r2SCAN-D4//PBE0-D3(BJ) gives gaseous YI an energy of the triplet relative to the singlet of 18.8 kJ/mol.
r2SCAN-D4//PBE0-D3(BJ) predicts that gaseous CoCp(CO)(N2) (remark: a ground state's spin is unsure) has an energy of the triplet relative to the singlet of 63.6 kJ/mol.
PBE0-D3(BJ) predicts that gaseous Ni(tfac)2 (tfac: trifluoroacetylacetonato) (remark: a ground state's spin is unsure) has an energy of the triplet relative to the singlet of -0.9 kJ/mol.
PBE0-D3(BJ)//ωB97X-D3(BJ) gives gaseous IrH(acac)(NH2) (acac: acetylacetonate) an energy of the triplet relative to the singlet of 27.9 kJ/mol.